Computed values

Task: estimate the r2SCAN ΔSCF on HSE06 geometries result for an O atom (bonded to 3 Al at 1.72 to 1.88 Å and 1 Zn at 2.08 Å; 2.4 Å from the defect's centre; 2.0 Å into the amorphous Al2O3 from the interface) at an O vacancy (charge +2; 0.1 Å into the amorphous Al2O3 from the interface) in a stack of a-Al$_2$O$_3$/a-InGaZn$_4$O$_7$ stack (remark: atoms' shifts narrowly missed their lab check; one small model of the interface; includes a wider rearrangement of the stack).
Answer: E$_B$ − ⟨E$_B$⟩ for O 1s (average taken inside the amorphous Al$_2$O$_3$ without the defect) 0.82 eV

Q: What does PBEsol ΔSCF on HSE06 geometries give for an O atom (bonded to 3 Al at 1.76 to 2.09 Å; 2.2 Å from the defect's centre; 3.4 Å into the amorphous Al2O3 from the interface) at an O vacancy (charge 0; 1.2 Å into the amorphous Al2O3 from the interface) in a stack of a-Al$_2$O$_3$/a-InGa$_3$Zn$_2$O$_8$ stack (remark: atoms' shifts narrowly missed their lab check; one small model of the interface; includes a wider rearrangement of the stack; atoms move off their sites)?
A: The O 1s core-level shift (CLS) referenced to the same atom in the defect-free cell is 0.53 eV, the O 1s initial-state shift referenced to the same atom without the defect is 0.94 eV and the ΔE$_B$^final(O 1s), screening term only, vs. the same atom without the defect is -0.41 eV.

Q: What does HSE06 ΔSCF on r2SCAN geometries give for an O atom (neighbours Ga at 1.80 Å (which has 4 O), In at 2.08 Å (5 O), In at 2.12 Å (6 O); 4.0 Å from the defect) at an O vacancy holding two H (charge 0; as two H on metals; the missing O was bonded to 1 In and 2 Ga; nearest metals In at 1.9 Å, Ga at 2.0 Å, Ga at 2.5 Å, Ga at 3.2 Å and Ga at 3.6 Å) in amorphous In-Ga-Zn-O (In:Ga:Zn = 2:3:1) (remark: not checked against measurements; a learned potential made the glass; includes a lasting rearrangement of the glass)?
A: The ΔE$_B$(O 1s) with respect to the pristine-film O average is -0.02 eV.

Task: estimate the LAK ΔSCF on r2SCAN geometries result for a random atom in amorphous Ga-Zn oxide (Ga:Zn = 5:1) (defect-free) (remark: not checked against measurements; a learned potential made the glass).
Answer: chemical shift of the O 1s binding energy with respect to its average in the defect-free film, averaged over the 6 O atoms bound to 3 Ga and 1 Zn 0.13 eV, mean Zn 2p core-level binding-energy shift over 16 sites (relative to the Zn mean in the defect-free film) -0.06 eV, Zn 2p core-level binding energy shift relative to the Zn average in the defect-free film (minimum over 16 sites) -0.57 eV, Zn 2p core-level binding energy shift relative to the Zn average in the defect-free film (maximum over 16 sites) 0.34 eV, Zn 2p binding energy shift scatter (1σ, 16 sites) 0.24 eV and ΔE$_B$(Zn 2p) relative to the Zn average in the defect-free film (mean of the 11 sites coordinated to 4 O) -0.07 eV

Q: What does PBEsol ΔSCF on HSE06 geometries give for an O atom (bonded to 2 Al at 1.76 to 1.78 Å and 1 Ga at 2.22 Å; 4.6 Å from the defect's centre; 1.0 Å into the amorphous Al2O3 from the interface) at an O vacancy (charge 0; 0.8 Å into the β-Ga2O3 from the interface) in a stack of a-Al$_2$O$_3$ on ($\bar{2}$01)-oriented β-Ga$_2$O$_3$ (remark: atoms' shifts narrowly missed their lab check; one small model of the interface; the glass has partly ordered; includes this model's interface dipole)?
A: The E$_B$ shift of O 1s referenced to the mean line in β-Ga$_2$O$_3$ without the defect is -0.18 eV, the initial-state part of the O 1s shift (relative to the mean line inside the β-Ga2O3 without the defect) is -0.73 eV and the final-state (screening) part of the O 1s shift (relative to the mean line inside the β-Ga2O3 without the defect) is 0.55 eV.

Task: estimate the HSE06 ΔSCF on r2SCAN+rVV10 geometries result for a surface O atom (bonded to 4 La; 3.1 Å below the adsorbate-free surface's top heavy atom) beside intact adsorbed HCOOH on hydroxylated hexagonal La$_2$O$_3$(0001) (10.0 OH/nm²) (coverage 0.83 per nm²) (remark: its lab check passed, but had no case like this; one of several forms of this termination; the surface is metastable, as it has a lower form; the substrate's O line converged slowly; at best metastable, as a reacted form is lower; a bond of the surface opens; a little less sure, as it converged slowly).
Answer: O 1s CLS relative to the substrate component -0.28 eV

Task: estimate the HSE06 ΔSCF on r2SCAN geometries result for an O atom (of a hydroxyl; neighbours Ga at 1.99 Å (which has 5 O), Ga at 2.18 Å (6 O), In at 2.25 Å (6 O); H at 0.967 Å; 0.97 Å from the defect) at interstitial H (charge -1; as a hydroxyl; nearest metals Ga at 2.4 Å, Ga at 2.7 Å, In at 2.7 Å, Ga at 2.8 Å and In at 3.2 Å) in amorphous indium gallium oxide with an atomic In:Ga ratio of 1:5 (remark: a learned potential made the glass; it may ionize in a larger cell; metals trap two of the electrons, and in HSE06 such forms are almost never as stable as charge +1; without the cell's charged background, about 0.2 eV higher per unit of positive charge).
Answer: ΔE$_B$(O 1s) with respect to the pristine-film O average 1.59 eV

Q: What does r2SCAN ΔSCF on r2SCAN+rVV10 geometries give for an O atom (in C4H10AlO; bonded to C and Al) of the adsorbed product of the step Ge-H* + AlMe2(OiPr) → Ge-AlMe(OiPr)* + CH4 on H–Ge(100)(2×1) with one Ge–H bond per dimer atom (coverage 0.78 per nm²) (remark: not checked against measurements; the product may have lower forms)?
A: The O 1s core-level shift (CLS) referenced to the O with bonded neighbors C and Al in the free Me2Al(OiPr) molecule is -1.01 eV, the initial-state part of the O 1s shift (relative to O bonded to C and Al in gaseous AlMe2(OiPr)) is 0.53 eV and the final-state (screening) part of the O 1s shift (relative to O bonded to C and Al in gaseous AlMe2(OiPr)) is -1.54 eV.

Q: What does r2SCAN ΔSCF on HSE06 geometries give for an O atom (bonded to 2 Al at 1.69 to 1.70 Å with an angle of 137°; 3.1 Å from the defect's centre; 1.4 Å into the amorphous Al2O3 from the interface) at an O vacancy (charge 0; 1.0 Å into the amorphous Al2O3 from the interface) in a stack of Al$_2$O$_3$ film on the As-terminated In$_{0.5}$Ga$_{0.5}$As(001) substrate (remark: atoms' shifts narrowly missed their lab check; one small model of the interface; the alloy is an ordered stand-in; includes a wider rearrangement of the stack)?
A: The O 1s core-level shift (CLS) referenced to the same atom in the defect-free cell is -1.87 eV.

Task: estimate the HSE06 ΔSCF on r2SCAN geometries result for a hydroxyl's O at interstitial H (charge +1) in amorphous indium zinc oxide with an atomic In:Zn ratio of 1:1 (remark: a learned potential made the glass; without the cell's charged background, about 0.2 eV higher per unit of positive charge; some sites aren't minima in HSE06; some sites include a lasting rearrangement of the glass).
Answer: ΔE$_B$(O 1s) relative to the O average in the defect-free film (mean of the 4 sites coordinated to 3 Zn) 1.39 eV

Q: What does r2SCAN ΔSCF on HSE06 geometries give for an O atom (bonded to 3 Al at 1.72 to 1.91 Å; 2.6 Å from the defect's centre; 5.3 Å into the amorphous Al2O3 from the interface) at an O vacancy (charge +2; 5.2 Å into the amorphous Al2O3 from the interface) in a stack of a-Al$_2$O$_3$/a-SiO$_2$ stack (remark: atoms' shifts narrowly missed their lab check; one small model of the interface; includes a wider rearrangement of the stack)?
A: The E$_B$ − ⟨E$_B$⟩ for O 1s (average taken inside the amorphous Al$_2$O$_3$ without the defect) is 0.62 eV.

Task: estimate the r2SCAN ΔSCF result for the $\mathrm{V_{O}}$-$\mathrm{Sn_{Hf}}$ associate in monoclinic hafnium oxide (P2$_1$/c) (charge -2, on the O site with 3 Hf at 2.04 to 2.14 Å, atom: O with 2 Hf at 1.98 to 2.08 Å and 1 Sn at 2.16 Å, 2.2 Å from the defect) (remark: such values missed their lab check).
Answer: O 1s core-level shift relative to the same site in the perfect crystal -0.92 eV, O 1s core-level shift with respect to the site-averaged pristine bulk value -1.16 eV, O 1s BE shift due to initial-state effects, relative to the same lattice site in the pristine bulk -0.68 eV and core-hole screening component of the oxygen 1s XPS chemical shift vs. the same crystallographic site in the defect-free crystal -0.24 eV

Task: estimate the r2SCAN ΔSCF result for an O atom (neighbours Ga at 1.80 Å (which has 4 O), Ga at 1.85 Å (4 O), In at 2.31 Å (6 O)) in amorphous In-Ga-Zn-O (In:Ga:Zn = 1:4:1) (defect-free, quenched sample 6) (remark: not checked against measurements; a learned potential made the glass).
Answer: ΔE$_B$(O 1s) with respect to the pristine-film O average -0.09 eV

Task: estimate the HSE06 ΔSCF on r2SCAN geometries result for an O atom (of a hydroxyl; neighbours Ga at 1.96 Å (which has 5 O), In at 2.21 Å (5 O), In at 2.46 Å (6 O); H at 0.974 Å; 0.97 Å from the defect) at an O vacancy holding two H (charge +2; as one H on metal and a hydroxyl; the missing O was bonded to 2 In and 2 Ga; nearest metals Ga at 1.7 Å, In at 2.3 Å, In at 2.4 Å, Ga at 2.6 Å and In at 3.5 Å) in amorphous In-Ga-Zn-O (In:Ga:Zn = 3:2:1) (remark: a learned potential made the glass; without the cell's charged background, about 0.2 eV higher per unit of positive charge).
Answer: ΔE$_B$(O 1s) with respect to the pristine-film O average 1.52 eV

Task: estimate the r2SCAN ΔSCF result for an O atom (of a hydroxyl; neighbours Zn at 1.96 Å (which has 4 O), Zn at 1.97 Å (4 O), In at 2.46 Å (5 O); H at 0.973 Å; 0.97 Å from the defect) at interstitial H (charge -1; as a hydroxyl; nearest metals Zn at 2.3 Å, Zn at 2.4 Å, Zn at 2.7 Å, In at 2.7 Å and In at 3.0 Å) in amorphous indium zinc oxide with an atomic In:Zn ratio of 2:1 (remark: a learned potential made the glass; it may ionize in a larger cell; metals trap two of the electrons, and in HSE06 such forms are almost never as stable as charge +1; without the cell's charged background, about 0.2 eV higher per unit of positive charge).
Answer: ΔE$_B$(O 1s) with respect to the pristine-film O average 1.83 eV

Q: What does r2SCAN ΔSCF on HSE06 geometries give for an O atom (bonded to 1 Si at 1.60 Å and 1 Hf at 2.00 Å with an angle of 129°; 8.1 Å from the defect's centre; 0.9 Å into the amorphous SiO2 from the other interface) at interstitial H (charge -1; 4.7 Å into the amorphous SiO2 from the interface) in a stack of monoclinic HfO2(001) on amorphous SiO2 (remark: atoms' shifts narrowly missed their lab check; one small model of the interface)?
A: The O 1s core-level shift (CLS) referenced to the same atom in the defect-free cell is -0.25 eV.

Task: estimate the r2SCAN ΔSCF on HSE06 geometries result for an O atom (bonded to 2 Si at 1.61 to 1.67 Å with an angle of 126°; 2.4 Å from the defect's centre; 0.8 Å into the amorphous Si3N4 from the interface) at a Si dangling bond (backed by two N and one O) with added Br (charge 0; 0.2 Å into the amorphous SiO2 from the interface) in a stack of SiO$_2$/Si$_3$N$_4$ (remark: atoms' shifts narrowly missed their lab check; one small model of the interface; includes this model's interface dipole).
Answer: E$_B$ − ⟨E$_B$⟩ for O 1s (average taken inside the amorphous SiO$_2$ without the defect) -0.29 eV

Q: What does r2SCAN ΔSCF on r2SCAN+rVV10 geometries give for an O atom (bonded to O, and to Ga of the surface) of intact adsorbed O3 on clean (10$\bar{1}$0) surface of GaN (coverage 1.01 per nm²) (remark: not checked against measurements; at best metastable, as a reacted form is lower; less sure, as electrons probably drifted into a level that the hole pulls down)?
A: The O 1s core-level shift with respect to O bound to another O in gaseous O$_3$ is -5.15 eV and the final-state contribution ΔE$_{final}$ to the O 1s BE shift from O bonded to a neighboring O in gaseous O$_3$ is -2.70 eV.

Task: estimate the LAK ΔSCF on r2SCAN geometries result for an O atom (bonded to 3 Hf at 2.02 to 2.12 Å; 2.2 Å from the defect's centre; 3.8 Å into the monoclinic HfO2(010) from the electrode's outer plane) at an O vacancy (1.9 Å into the monoclinic HfO2(010) from the electrode's outer plane) in a stack of sandwich of m-phase HfO$_2$(010) between tungsten (110) slabs (oxygen content raised by 5.6 atoms per nm²) (remark: atoms' shifts narrowly missed their lab check; one small model of the interface).
Answer: O 1s core-level shift (CLS) referenced to the same atom in the defect-free cell 0.26 eV

Q: What does HSE06 ΔSCF on r2SCAN geometries give for the O atom (of those within 4 Å) whose 1s level changes most at an O vacancy (charge +2) in amorphous indium gallium oxide with an atomic In:Ga ratio of 1:1 (remark: not checked against measurements; a learned potential made the glass; without the cell's charged background, about 0.2 eV higher per unit of positive charge; some sites aren't minima in HSE06; some sites include a lasting rearrangement of the glass)?
A: The mean O 1s core-level binding-energy shift over 38 sites (relative to the O mean in the defect-free film) is 0.34 eV, the O 1s core-level binding energy shift relative to the O average in the defect-free film (minimum over 38 sites) is -0.86 eV, the O 1s core-level binding energy shift relative to the O average in the defect-free film (maximum over 38 sites) is 1.28 eV, the chemical shift of the O 1s binding energy with respect to its average in the defect-free film, averaged over the 10 O atoms bound to 2 In and 1 Ga is 0.22 eV, the chemical shift of the O 1s binding energy with respect to its average in the defect-free film, averaged over the 3 O atoms bound to 2 In and 2 Ga is 0.98 eV and the ΔE$_B$(O 1s) relative to the O average in the defect-free film (mean of the 3 sites coordinated to 3 In) is -0.13 eV.

Task: estimate the LAK ΔSCF on r2SCAN geometries result for an O atom (of a hydroxyl; neighbours Ga at 1.95 Å (which has 3 O), Zn at 2.05 Å (4 O); H at 0.970 Å; 0.97 Å from the defect) at interstitial H (charge -1; as a hydroxyl; nearest metals Ga at 2.5 Å, Zn at 2.6 Å, Zn at 2.7 Å, Ga at 2.7 Å and Ga at 3.6 Å) in amorphous gallium zinc oxide with an atomic Ga:Zn ratio of 1:1 (remark: a learned potential made the glass; metals trap two of the electrons; includes a lasting rearrangement of the glass; without the cell's charged background, about 0.2 eV higher per unit of positive charge).
Answer: ΔE$_B$(O 1s) with respect to the pristine-film O average 1.57 eV

Q: What does HSE06 ΔSCF on r2SCAN geometries give for an O atom (neighbours Ga at 1.79 Å (which has 4 O), Ga at 1.88 Å (4 O), Zn at 1.94 Å (4 O)) in amorphous Ga-Zn oxide (Ga:Zn = 2:1) (defect-free, quenched sample 8) (remark: not checked against measurements; a learned potential made the glass)?
A: The ΔE$_B$(O 1s) with respect to the pristine-film O average is -0.05 eV.

Task: estimate the LAK ΔSCF on r2SCAN geometries result for an O atom (of a hydroxyl; neighbours Zn at 2.05 Å (which has 4 O), Zn at 2.15 Å (4 O), In at 2.30 Å (5 O); H at 0.970 Å; 0.97 Å from the defect) at interstitial H (charge -1; as a hydroxyl; nearest metals Zn at 2.6 Å, Zn at 2.7 Å, Ga at 2.7 Å, In at 2.8 Å and Ga at 2.9 Å) in amorphous In-Ga-Zn-O (In:Ga:Zn = 1:3:2) (remark: a learned potential made the glass; metals trap two of the electrons, and in HSE06 such forms are almost never as stable as charge +1; without the cell's charged background, about 0.2 eV higher per unit of positive charge).
Answer: ΔE$_B$(O 1s) with respect to the pristine-film O average 0.55 eV

Q: What does HSE06 ΔSCF give for an O atom (bonded to 3 Si at 1.75 to 1.85 Å; 4.2 Å from the defect's centre; 0.6 Å into the amorphous SiO2 from the interface) at an O vacancy (charge +2; 1.7 Å into the amorphous SiO2 from the interface) in a stack of SiO$_2$-covered 4H-SiC(11$\bar{2}$0) (remark: atoms' shifts narrowly missed their lab check; one small model of the interface; a bond of the stack has broken)?
A: The O 1s core-level shift (CLS) referenced to the same atom in the defect-free cell is 2.56 eV.

Task: estimate the LAK ΔSCF on r2SCAN geometries result for an O atom (of a hydroxyl; neighbours In at 2.12 Å (which has 6 O), In at 2.25 Å (5 O), In at 2.61 Å (6 O); H at 0.978 Å; 0.98 Å from the defect) at an O vacancy holding two H (charge +2; as one H on metal and a hydroxyl; the missing O was bonded to 1 In and 2 Ga; nearest metals Ga at 1.9 Å, Ga at 2.2 Å, In at 2.8 Å, In at 3.4 Å and In at 3.5 Å) in amorphous In-Ga-Zn-O (In:Ga:Zn = 3:1:1) (remark: a learned potential made the glass; without the cell's charged background, about 0.2 eV higher per unit of positive charge).
Answer: ΔE$_B$(O 1s) with respect to the pristine-film O average 1.39 eV

Q: What does HSE06 ΔSCF give for an O atom (bonded to 2 Si at 1.64 Å with an angle of 149°; 1.6 Å from the defect's centre; at the Si/SiO2 interface at the channel's lower face) at a Si dangling bond (backed by two Si and one O) (charge 0; spin moment 1 μB; 0.5 Å into the Si from the Si/SiO2 interface at the channel's lower face) in a stack of ZrO$_2$/SiO$_2$/(001) Si heterostructure (remark: atoms' shifts narrowly missed their lab check; one small model of the interface; the mean of any spin-split line)?
A: The O 1s BE shift vs. the mean BE inside defect-free a-SiO$_2$ on the channel's top surface is -1.25 eV.

Task: estimate the r2SCAN ΔSCF on HSE06 geometries result for an O atom (bonded to 2 Ga at 1.81 to 1.89 Å and 1 Zn at 1.92 Å; 3.8 Å from the defect's centre; 5.7 Å into the amorphous InGa3Zn2O8 from the other interface) at an O vacancy with added 2 H (charge +2; 5.9 Å into the amorphous InGa3Zn2O8 from the interface) in a stack of a-HfO$_2$/a-InGa$_3$Zn$_2$O$_8$ stack (remark: atoms' shifts narrowly missed their lab check; one small model of the interface; includes a wider rearrangement of the stack; atoms move off their sites; the passivant doesn't stay bonded at the defect).
Answer: O 1s core-level shift (CLS) referenced to the same atom in the defect-free cell -0.19 eV

Task: estimate the r2SCAN ΔSCF on HSE06 geometries result for an O atom (bonded to 3 Al at 1.83 to 2.03 Å; 1.4 Å from the defect's centre; 2.4 Å into the amorphous Al2O3 from the interface at the N face (000-1) of Al0.25Ga0.75N) at an O vacancy (charge +2; 1.7 Å into the amorphous Al2O3 from the interface at the N face (000-1) of Al0.25Ga0.75N) in a stack of Al$_2$O$_3$-on-Al$_{0.25}$Ga$_{0.75}$N heterostructure with (0001) substrate orientation (remark: atoms' shifts narrowly missed their lab check; one small model of the interface; the glass has partly ordered; includes a wider rearrangement of the stack).
Answer: O 1s core-level shift (CLS) referenced to the same atom in the defect-free cell 1.45 eV

Q: What does r2SCAN ΔSCF on r2SCAN+rVV10 geometries give for an O atom (in Cl2MoO2; bonded to Mo, and to 2 Ti of the surface) of reacted MoO2Cl2 (turned into Cl2FMoO2 (with F from the slab, on F and Ti)) on anatase TiO$_2$(101) fluorinated to 5.2 terminal and 5.2 bridging F per nm² (coverage 0.86 per nm²) (remark: not checked against measurements; other products may be lower)?
A: The O 1s XPS chemical shift referenced to the O atom bonded to Mo in the free MoO$_2$Cl$_2$ molecule is -0.92 eV, the O 1s binding-energy shift excluding final-state relaxation, relative to O bound to Mo in gaseous MoO$_2$Cl$_2$ is 0.82 eV and the O 1s BE shift due to final-state effects, referenced to O bound to Mo in MoO$_2$Cl$_2$ vapor is -1.74 eV.

Q: What does PBEsol ΔSCF on HSE06 geometries give for an O atom (bonded to 1 Zn at 1.93 Å and 2 Hf at 2.00 to 2.16 Å; 3.5 Å from the defect's centre; 1.2 Å into the amorphous HfO2 from the interface) at an O vacancy (charge +2; 2.0 Å into the amorphous InGaZn4O7 from the interface) in a stack of a-HfO$_2$/a-InGaZn$_4$O$_7$ stack (remark: atoms' shifts narrowly missed their lab check; one small model of the interface; includes a wider rearrangement of the stack; atoms move off their sites)?
A: The O 1s core-level shift (CLS) referenced to the same atom in the defect-free cell is 1.12 eV, the O 1s initial-state shift referenced to the same atom without the defect is 1.12 eV and the ΔE$_B$^final(O 1s), screening term only, vs. the same atom without the defect is 0.00 eV.

Task: estimate the r2SCAN ΔSCF result for the $\mathrm{V_{O}}$-$\mathrm{Na_{Mg}}$ associate in rocksalt magnesium oxide (charge +1, atom: O with 5 Mg at 2.01 to 2.09 Å and 1 Na at 2.17 Å, 2.2 Å from the defect) (remark: such values missed their lab check).
Answer: ΔE$_B$(O 1s) relative to the perfect crystal -0.15 eV, O 1s BE shift due to initial-state effects, relative to the perfect lattice -0.20 eV and final-state term of the O 1s CLS (referenced to the defect-free bulk) 0.05 eV

Task: estimate the HSE06 ΔSCF on r2SCAN geometries result for an O atom (of a hydroxyl; neighbours Zn at 2.07 Å (which has 4 O), Zn at 2.10 Å (4 O), In at 2.20 Å (5 O); H at 0.982 Å; 0.98 Å from the defect) at interstitial H (charge -1; as a hydroxyl; nearest metals Zn at 2.3 Å, Zn at 2.3 Å, Zn at 2.6 Å, In at 2.6 Å and In at 2.6 Å) in amorphous In-Zn oxide (In:Zn = 1:5) (remark: a learned potential made the glass; metals trap two of the electrons, and in HSE06 such forms are almost never as stable as charge +1; without the cell's charged background, about 0.2 eV higher per unit of positive charge).
Answer: ΔE$_B$(O 1s) with respect to the pristine-film O average 1.94 eV